Calculations on Ga2Sn2Bi (P4/mbm) with r²SCAN+SOC yield a density of states within about 0.2 eV of the Fermi level of 0.408 states/eV per atom.
Calculations on CaAg4Zn2 (#139) with DFT-PBEsol yield a formation energy of -0.18 eV/atom.